DFT results

Within LDA, Fe3Ir (space group P6_3/mmc) (remark: doubtful: it includes the strain energy of another functional's geometry) is found to have a formation enthalpy of -0.17 eV atom⁻¹.
Within HSE06+D3, a 2D slab of Po2Bi2S (two layers, parallel, Po over Bi) is found to have a computed band gap Eg of 0.81 eV.